Computed values

DFT-r2SCAN gives orthorhombic PdGaCl5 in Pnna a formation energy of -1.0 eV/atom.
learned potential, on a structure that it relaxed and DFT didn't predicts that the (10-10) surface of W3MoC4 in P-6m2 has a N adsorption energy from a machine-learned potential (structure relaxed with the same potential) of -1.30 eV.